Calculated properties

HSE06 on r²SCAN geometries predicts that a Ga atom (bonded to 4 O; 3.25 Å from the defect) at an O vacancy holding one H (charge -1; as H on metal; the missing O was bonded to 1 In and 3 Zn; nearest metals Zn at 1.7 Å, Zn at 1.9 Å, Zn at 2.6 Å, In at 3.1 Å and Ga at 3.3 Å) in amorphous InGaZnO4 (remark: such values missed their lab check; a learned potential made the glass; metals trap two of the electrons, and in HSE06 such forms are almost never as stable as charge +1) has a C_Q (e²qQ/h) of ⁷¹Ga of 30.4 MHz.